Calculated properties

SrVN2 in P21/c, (010) surface, 3.7 Å film | DFT-PBE | WF 1.6 eV
Ni<sub>5</sub>PdFeMn in Amm2, No. 38 | DFT-PBE | density of states within about 0.4 eV of the Fermi energy 0.806 states/eV per atom | degree of spin polarisation around E<sub>F</sub> -32.92 % | largest local magnetic moment (spin contribution) 3.452 μ_B